Computed values

At the CHGNet 0.3.0 (machine-learned potential) level, Co1 P1 Re1 (Pnma, orthorhombic) (shear strain of +2.25% between the [010] and [100] directions) (remark: doubtful: it relaxed to a cell whose proportions differ from the given one's by over 8%) shows a strain energy per atom of -0.019 meV/atom and a shearing stress of 0.082 GPa.